crystal, system, functional, remark, result
InGaZnO4 (amorphous), "reaction Ga-O + HBr → Ga-Br + H-O of one molecule with one Ga-O bond, at one typical 1.84 Å bond of the attacked GaO4 unit, leaving O shared by 2 Ga and 1 Zn, its other bonds at 115° and 122° to this one", r²SCAN+rVV10, this method missed its lab check on reaction energies; a learned potential made the glass; other bonds change too; the search is unsure in glasses with a metal; the molecule splits at another bond first; the attacked bond doesn't fully break, "Δ_rE relative to the infinitely separated molecule and glass, negative if exoergic 1.67 eV"
MgF2 (110), "ligand transfer F* + AlCl(CH3)2 → CH3* + AlFCl(CH3), which hands CH3 to a top Mg atom (originally bonded to 5 F), 1.58 nm² slab cell", rev-vdW-DF2//r²SCAN+rVV10, not checked against measurements; the product has a lower form, "overall reaction energy, separated reactants to separated products 1.94 eV; desorption energy of the product molecule 2.36 eV"
"Si(100)-(2×1), with one F on each dimer atom", "etch step (*Si)2(*SiF)SiF + F(g) → (*Si)(*SiF)SiF2 + *Si• (F• breaking the Si-Si back bond), 1.18 nm² cell", rev-vdW-DF2//r²SCAN+rVV10, not checked against measurements; the path was followed in a higher electronic state, product energy with respect to the separated reactants -3.83 eV
NiAl(110) at a terrace Br density of 4.3 per nm², "etch step *NiBr + *Br → NiBr2(g) (the Ni is an adatom, and takes Br from the terrace), 0.92 nm² slab cell", rev-vdW-DF2//r²SCAN+rVV10, not checked against measurements; a structure isn't fully relaxed, reaction energy with the products still adsorbed 0.05 eV
reaction MoCp2* → Mo(cyclo[CCHCHCHCH])(Cp)* + H* on Si-terminated Mo5Si3(110), -, rev-vdW-DF2, this method puts whole depositions too far uphill, ΔE_rxn (species adsorbed separately) -0.77 eV
reaction Zr(CH3O)(MeCp)2(CH3)* + H* → Zr(CH3O)(MeCp)(CH3)* + MeCpH* on Si-terminated ZrSi2(021) (axes c < a < b), MeCpH: 1-methylcyclopentadiene, rev-vdW-DF2, this method puts whole depositions too far uphill, ΔE_rxn (species adsorbed separately) -0.58 eV
SiHCl3* dissociation into SiHCl2* and Cl* on Si-terminated Mo3Si(110) with 7.4 preadsorbed Br atoms per nm², slab cell with a surface area of 1.35 nm², rev-vdW-DF2, not checked against measurements; an adsorbed state may be short-lived, ΔE_rxn (species adsorbed separately) 1.71 eV
reaction Al(C2H5)2* + RuF5* → Al(C2H5)2F* + RuF4* on the Al/Ru-terminated RuAl(110) surface, -, optB88-vdW//rev-vdW-DF2, this method puts whole depositions too far uphill, ΔE_rxn (species adsorbed separately) -1.65 eV
reaction Rh(C2H4)2(Cp)* + O* → Rh(C2H4)2* + cyclo[CH(O)CHCHCHCH]* on Rh(100), -, r²SCAN+rVV10//rev-vdW-DF2, "this method puts whole depositions too far uphill; an adsorbate's ring lies on the surface, and has nearly left its metal", ΔE_rxn (species adsorbed separately) -0.40 eV
"hexagonal La2O3, clean (0001) surface", "etch step HF(g) → F (on 1 La) + H (on 1 O) (HF splitting its H-F bond, starting over La and O), A_cell = 1.20 nm²", rev-vdW-DF2//r²SCAN+rVV10, not checked against measurements, energy of reaction (infinitely separated reactants to product) -1.28 eV
"Ge(001)-(2×1), bare except at the reaction site", "reaction SiH2Cl* → SiHCl* + H* (decomposition of an adsorbed fragment; the group's H moves to a surface Ge atom that is three or more bonds from its site, and its Si atom bonds to a surface Ge atom that is two bonds from its site) at the two atoms of one dimer (Ge-SiH2Cl and Ge-Cl), in-plane supercell area 2.56 nm²", rev-vdW-DF2//r²SCAN+rVV10, not checked against measurements; the reference surface relaxed to a lower form, reaction energy for forming the product at the most favorable site found -0.03 eV
the reaction AlH2(CH3)* → AlH(CH3)* + H* on Al-terminated Ni2Al3(10-11), -, rev-vdW-DF2, this method puts whole depositions too far uphill, ΔE_rxn (species adsorbed separately) -0.04 eV
Ta2O5 (amorphous), "reaction Ta-O + HBr → Ta-Br + H-O of one molecule with one Ta-O bond, averaged over 3 representative bonds", r²SCAN+rVV10, this method missed its lab check on reaction energies; a learned potential made the glass; the search is unsure in glasses with a metal; many such bonds gave no path; at some sites the attacked bond doesn't fully break; at some sites the search may have missed a lower form; at some sites it includes a lasting rearrangement of the glass, "Δ_rE relative to the infinitely separated molecule and glass, negative if exoergic 1.67 eV"
dissociation of adsorbed AlH(CH3)2 into adsorbed Al(CH3)2 and H on Al/Ir-terminated IrAl(110) with 9.8 preadsorbed F atoms per nm², slab cell with a surface area of 1.02 nm², rev-vdW-DF2, "this method puts whole depositions too far uphill; the surface itself rearranges; the layer rearranges into a higher form than its reference, and a lower one may exist; an adsorbed state may be short-lived; it may split as it lands; the layer has a lower arrangement that the search missed; the search may have missed a lower arrangement of the layer; may include a further rebuilding of the surface", ΔE_rxn (species adsorbed separately) 0.00 eV
(2×1)-reconstructed Si(001) slab with the remaining surface sites capped by H atoms, "reaction Ga(CH3)2* + H* → GaCH3* + CH4(g) (elimination from an adsorbed fragment; the group's CH3 leaves with the other site's H) at neighbouring atoms of two dimers in one row (Ge-Ga(CH3)2 and Ge-H), A_cell = 2.36 nm²", HSE06-D3(BJ)//r²SCAN+rVV10 with a ωB97M-V cluster correction, not checked against measurements, "reaction energy to the separated products 0.33 eV; energy change to the adsorbed products, before desorption 0.17 eV; desorption energy of the gaseous byproduct 0.16 eV"
reaction Cu(hfac)(vtms)* + H* → Cu(vtms)* + Hhfac* on Al/Cu-terminated η2-CuAl(001) (axes b < c < a), "Hhfac: hexafluoroacetylacetone (enol), hfac: hexafluoroacetylacetonate, vtms: vinyltrimethylsilane, SiC5H12", RPBE//rev-vdW-DF2, this method puts whole depositions too far uphill, ΔE_rxn (species adsorbed separately) -0.32 eV
the reaction HCl* → Cl* + H* on Si-terminated TaSi2(10-12) precovered with 5.2 Cl per nm², 1.53 nm² cell, rev-vdW-DF2, not checked against measurements, ΔE_rxn (species adsorbed separately) -1.16 eV
clean (110) surface of W, "reaction F* + SiF3* → SiF4 (ligand's removal by a reducing agent's fragment; following SiF4 → SiF3* + F*; the grafted Si is bonded to three W of the surface), in-plane supercell area 1.13 nm²", r²SCAN+rVV10, not checked against measurements, "reaction energy to the separated products 1.34 eV; ΔE_r to the adsorbed product state, prior to desorption 0.41 eV; desorption energy E_des (gaseous product) 0.92 eV"
decomposition of surface-bound CH3CHCHC to surface-bound CH2CHCHC and hydrogen adatom on Co(0001), -, rev-vdW-DF2, not checked against measurements, ΔE_rxn (species adsorbed separately) -0.28 eV
the reaction Hf(CH3O)(MeCp)(CH3)* → Hf(MeCp)(CH3)* + CH3O* on Si-terminated HfSi(210) (axes b < c < a), -, rev-vdW-DF2, this method puts whole depositions too far uphill, ΔE_rxn (species adsorbed separately) 0.60 eV
β-phase Si3N4(0001) at coverages of 6.0 NH2 nm⁻² and 6.0 NH nm⁻², "reaction N-Si(SiCl3)Cl2* + NH2 → N-Si(SiCl3)Cl(NH2)* + Cl (ligand's substitution by a radical; following N-H* + Si2Cl6 → N-Si(SiCl3)Cl2* + HCl; the grafted Si is bonded to one NH of the surface; SiCl3 = trichlorosilyl), A_cell = 1.50 nm²", RPBE//r²SCAN+rVV10, not checked against measurements, overall reaction energy ΔE (isolated reactants → isolated products) 0.09 eV
the reaction CH3CH2OH* → CH2CH2OH* + H* on Ru(0001) precovered with 9.8 CO per nm², 1.02 nm² cell, r²SCAN+rVV10//rev-vdW-DF2, not checked against measurements, ΔE_rxn (species adsorbed separately) -0.08 eV
"CNH* → NH* + C* on the (101) facet of θ-CuAl2, Al/Cu-terminated", -, r²SCAN+rVV10//rev-vdW-DF2, not checked against measurements; the surface itself rearranges, ΔE_rxn (species adsorbed separately) -0.72 eV
cyclo[C(CO)CHCHCHCH]_ads → cyclo[C(CO)CCHCHCH]_ads + H_ads at the platinum (111) surface, -, RPBE//rev-vdW-DF2, not checked against measurements, ΔE_rxn (species adsorbed separately) 0.54 eV